Task: estimate the r2SCAN result for La2 Sn3 Zn2 in Cmcm.
Answer: shortest Zn–Sn distance 2.71 Å, shortest La–Zn distance 3.25 Å and shortest La–Sn distance 3.29 Å

Q: What does HSE06 give for Ga1 H8 N4 Rb1 in P4/n?
A: The computed bandgap is 4.97 eV.

Task: estimate the r2SCAN result for Ba3 Mg1 Sr1 in C2/m (remark: metallic, and in good metals electrons carry most of the heat).
Answer: Pugh's ratio B/G 1.71, longitudinal elastic wave velocity (v<sub>l</sub>) 2.41 km/s, S-wave velocity V<sub>S</sub> 1.38 km/s, mean sound speed 1.54 km/s, Debye temperature 121 K and theoretical minimum κ<sub>L</sub> 0.20 W m⁻¹ K⁻¹

Task: estimate the r2SCAN result for YAuSi in P63/mmc (remark: metallic, and in good metals electrons carry most of the heat).
Answer: Pugh's ratio B/G 2.04, longitudinal elastic wave velocity (v<sub>l</sub>) 4.59 km/s, S-wave velocity V<sub>S</sub> 2.50 km/s, mean sound speed 2.78 km/s, Debye temperature 302 K and theoretical minimum κ<sub>L</sub> 0.71 W m⁻¹ K⁻¹

Q: What does r2SCAN give for Ga3 Ni2 Rh1 Zr3 in P-62m?
A: The ε″ (interband, 3 eV) is 19 and the ε″ (interband, 5 eV) is 9.5.

Q: What does r2SCAN give for C1 Ti3 Zn1 in Pm-3m?
A: The optical absorption per unit volume of a small spherical particle in water between 400 and 700 nm is 13 μm²/μm³ and the optical absorption per unit volume of a small spherical particle in water between 700 and 1350 nm is 3.5 μm²/μm³.

Task: estimate the r2SCAN+U result for Bi12 Fe1 O20 in I222.
Answer: net spin moment 0.12 μB/atom

Task: estimate the r2SCAN result for Ga2GeS in I-42d.
Answer: electron band mass 0.10 mₑ

Q: What does r2SCAN shifted to the HSE06 gap give for Nb1 O6 Pa1 Sr1 in P-31c?
A: The threshold energy for direct absorption of 1 per micrometer is 5.09 eV, the computed absorption onset relative to the band gap is 0.12 eV, the threshold energy for direct absorption of 10 per micrometer is 5.38 eV, the α<sub>dir</sub>(589 nm) is 0.00 per μm and the maximum theoretical PV efficiency for a 0.5-micrometer-thick absorber (direct absorption only) is 0.0 %.

Q: What does r2SCAN give for O1 Y1 in Fddd?
A: The E<sub>f</sub> is -3.15 eV atom⁻¹.

Task: estimate the r2SCAN result for GaCrTi3Se8 in R3m.
Answer: effective mass of electrons in the (001) plane 0.87 mₑ and electron effective mass along the c axis 1.4 mₑ

Q: What does r2SCAN+U give for Ce1 Mn2 O5 Ra1 in P4/mmm?
A: The spin polarization of the current is -27 %.

Q: What does r2SCAN give for Ge3 Rh2 Y3 in Cmcm?
A: The V<sub>zz</sub>(Rh) is 8.55 ×10²¹ V/m² and the rhodium electric field gradient (EFG) asymmetry parameter is 0.06.

Q: What does r2SCAN give for La2Pt3Cu in Fmmm?
A: The shortest Pt–Cu distance is 2.48 Å and the shortest La–Pt distance is 3.16 Å.

Task: estimate the r2SCAN+U result for Fe5 Gd3 O12 in Ia-3d.
Answer: spin splitting between the valence band edges 0.03 eV and CBM offset between the two spin channels 0.71 eV

Q: What does r2SCAN give for Sc3GaCN in P-3m1?
A: The V<sub>zz</sub>(N) is 0.10 ×10²¹ V/m², the nitrogen electric field gradient (EFG) asymmetry parameter is 0.00, the absolute value of eQV_zz/h at the nitrogen nucleus is 0.052 MHz and the maximum nitrogen nuclear quadrupole resonance (NQR) frequency is 0.039 MHz.